{"compound": "amorphous InGaZnO4 of low density (5.24 g/cm³)", "system": "O atom (neighbours Ga at 1.85 Å (which has 4 O), Zn at 1.91 Å (3 O), Zn at 2.06 Å (4 O), Zn at 2.08 Å (3 O); 3.04 Å from the defect) at an O vacancy (charge 0; the missing O was bonded to 1 Ga and 3 Zn; nearest metals Ga at 1.6 Å, Zn at 1.7 Å, Zn at 2.5 Å, Zn at 2.6 Å and Zn at 3.7 Å)", "method": "LAK ΔSCF on r²SCAN geometries", "remark": "not checked against measurements; a learned potential made the glass", "core-level O 1s binding-energy shift (relative to its element's mean in the defect-free film) [eV]": 0.57}